Q: What does PBE give for A15 Mo3Os (Pm-3n)?
A: The D(E) averaged from about 0.4 eV below to about 0.4 eV above EF is 0.936 states/eV per atom.

Task: estimate the PW91 result for the (010) face of Zr2SiGe (P2_1/m) (7.7-Å-thick slab).
Answer: D(E) averaged from about 0.2 eV below to about 0.2 eV above EF 0.503 states/eV per atom